Computed values

Within DFT-HSE06, substitutional defect As_S in an unsupported 2H-WS2 sheet one monolayer thick (remark: such sites, shapes and spins missed their lab check) is found to have a distance from As to the nearest W atom, charge state q = +1 of 2.57 angstrom, a Bader charge of As for the defect in charge state +1 of -0.23 e, a N_↑ − N_↓ (q = 0) of 1 μB, a distance from As to the nearest W atom, charge state q = 0 of 2.55 angstrom, a Bader charge of As for the defect in charge state 0 of -0.28 e and a N_↑ − N_↓ (q = -1) of 0.0 μB.